Simulation summary

Within DFT-r2SCAN, hexagonal ZrSbH (P6̄m2) is found to have an average Bader volume of Zr of 14.1 Å³, an average Bader volume of Sb of 28.4 Å³ and an average Bader volume of H of 6.7 Å³.